Computed values

Calculations on a neutral Zn interstitial in La2Zn4Ga3Sn [P-4m2] (30-atom cell) with HSE06 yield a density of states within about 0.4 eV of the Fermi level of 0.199 states/eV per atom.
With r2SCAN+SOC, we obtain for ordered Hf0.8Ti0.2C [I4/m] a density of states within about 0.4 eV of the Fermi level of 0.120 states/eV per atom.
With BLYP+U, we obtain for Ti2AlO5 [Cmcm] a density of states within about 0.4 eV of the Fermi level of 0.299 states/eV per atom.
With r2SCAN+SOC, we obtain for neutral gold on the silver site in In2CuAgAu2 [P-4m2] (24 atoms per supercell) a density of states within about 0.4 eV of the Fermi level of 0.366 states/eV per atom.
With SG4, we obtain for a silicon substitutional on arsenic (5-fold site) in Pd4La2GeAs3 [C222] (1 in every 9 substituted) a density of states within about 0.4 eV of the Fermi level of 0.447 states/eV per atom.
Calculations on a neutral Ti vacancy (site 3 of 4) in Ti9VSi6 [P312] (32-atom cell) with HSE06 yield a density of states within about 0.4 eV of the Fermi level of 0.423 states/eV per atom.
With HSE06, we obtain for a barium substitutional on strontium (site 1 of 2) in CuSr2 [Pnma] (1 in every 16 substituted) a density of states within about 0.4 eV of the Fermi level of 0.717 states/eV per atom.
Calculations on TcRb2Cl6 [Fm-3m] with PBEsol yield a density of states within about 0.4 eV of the Fermi level of 0.844 states/eV per atom.